First-principles data

Task: estimate the G0W0 with the Wannier-Mott model (from r2SCAN) result for MgAl$_2$GeN$_4$ (No. 121) (remark: with the binding by the Wannier-Mott model).
Answer: calculated optical gap by G0W0 and the Bethe-Salpeter equation 5.25 eV and energy of the lowest direct exciton by G0W0 and the Bethe-Salpeter equation 5.25 eV

Q: What does r2SCAN give for Nd$_2$CuTe$_4$ (No. 4)?
A: The energy of formation is -1.3 eV/atom.

Q: What does r2SCAN give for Mg$_2$ZnO$_3$ (No. 71)?
A: The density is 4.75 g/cm³, the energy above competing phases is 30 meV/atom and the cohesive energy is 4.73 eV/atom.

Task: estimate the RPBE result for the (11-21) surface of DyPdTl (P-62m).
Answer: adsorption energy of H by RPBE -0.43 eV

Q: What does r2SCAN give for Mg2InN (P63/mmc)?
A: The energy of formation is -0.6 eV/atom.

Q: What does r2SCAN give for the (0 1 0) face of double perovskite La$_2$MgPtO$_6$?
A: The surface energy is 1.6 J/m2.

Q: What does r2SCAN give for Zr$_{24}$W$_7$N$_{48}$Se (No. 8)?
A: The energy of formation is -1.4 eV/atom.

Q: What does r2SCAN give for the (0 0 1) face of Mg$_2$HgCdSe$_4$ (No. 121)?
A: The surface energy is 0.6 J/m2.

Task: estimate the r2SCAN result for Ca$_7$CdHf$_{12}$O$_{32}$ (No. 8).
Answer: density 6.93 g/cm³, energy above competing phases 67 meV/atom and cohesive energy 7.05 eV/atom

Q: What does r2SCAN give for NaAlSe$_2$ (No. 122)?
A: The net moment is 0.0 μB/atom.

Q: What does r2SCAN give for the (01-18) surface of Hf5Sn2C3 (R-3m)?
A: The work function is 3.6 eV.

Q: What does DD-r2SCANH give for rock-salt MgO?
A: The excess of the least direct gap over the band gap by DD-r2SCANH is 0.00 eV.

Q: What does r2SCAN+rVV10 give for LiZn$_2$GaSe$_4$ (No. 121)?
A: The shear modulus is 25 GPa and the Young's modulus is 64 GPa.

Task: estimate the RPBE result for the (0 1 1) face of Li$_4$Tb$_3$Sn$_4$ (No. 71) (remark: on (011), N next to Tb, H to Sn and Tb).
Answer: barrier to splitting gaseous NH3 in RPBE 0.24 eV, barrier to splitting adsorbed NH3 in RPBE 1.04 eV and transition-state energy for splitting NH3 in RPBE 0.244 eV

Q: What does LDA give for the (2 2 1) face of B2 ZrZn?
A: The surface energy is 2.1 J/m2.

Task: estimate the HSE06 result for CaAl2O4 (P21).
Answer: calculated band gap 6.0 eV